DFT results

We ran RPBE//rev-vdW-DF2 on CH2OH on Cp-precovered Rh(211) (1.7 Cp/nm²) (1.78 nm² surface supercell) (remark: the same calculation in rev-vdW-DF2 missed its lab check on clean surfaces; the search may have missed a lower arrangement of the layer; the clean surface's cell may differ in width) and found that its change in adsorption energy from the clean surface (positive if weaker) is 0.16 eV.